First-principles data

PET-MAD-S 1.6 (machine-learned potential) run on CSi in Imm2, orthorhombic finished: formation energy = 0.27 eV/atom [lab value: CSi (phase not stated): formation enthalpy = -15 kcal/mol (298 K)]
DFT-LDA run on N2OZr2 in I4/mmm, tetragonal, pressure: 4.5 GPa finished: lowest zone-center optical phonon frequency (negative if imaginary) = 136.2 cm-1
r2SCAN meta-GGA run on Na2O2Pb in P2_12_12_1, orthorhombic (remark: doubtful: it includes the strain energy of another functional's geometry) finished: formation energy = -1.41 eV/atom
vdW-DF2 run on Co6MoW in P-6m2, hexagonal, [11-20] axis strained uniaxially by -2% finished: net spin moment = 0.23 μB/atom
HSE06@PBE run on wurtzite GaN in P6_3mc, hexagonal, [1-100] axis strained uniaxially by +2% finished: calculated band gap = 2.79 eV [lab value: unstrained GaN (hexagonal, P63mc): band gap = 3.4 eV]
DFT (PBEsol) run on C4Si3Sn in Cm, monoclinic finished: formation energy = 0.69 eV/atom
DFT-LDA run on InO3Sc in R-3, rhombohedral finished: mean atomic volume = 11.7 Å^3/atom
r2SCAN meta-GGA run on pyrochlore Bi2O7Os2 finished: formation energy = -1.14 eV/atom
RPBE run on CaZn5 in P6/mmm, hexagonal finished: average DOS within approximately ±0.2 eV of the Fermi level = 0.361 states/eV per atom
DFT (PBE) run on N3Ti2Zr in Cmmm, orthorhombic finished: average DOS within approximately ±0.4 eV of the Fermi level = 0.407 states/eV per atom
DFT (PBEsol) run on AlGaInP3 in Imm2, orthorhombic (remark: doubtful) finished: me* = 0.17 m_0
revPBE run on Al2F8KTl in Cmmm, orthorhombic, +2% (001) biaxial strain finished: hole eff. mass (directional harmonic avg.) = 1.436 m_0